Calculated properties

DFT-HSE06 run on CaLaS2, (110)-oriented film, about 12 Å thick ({100} on the underlying cubic axes) finished: DOS within ~0.2 eV of EF = 0.266 states/eV per atom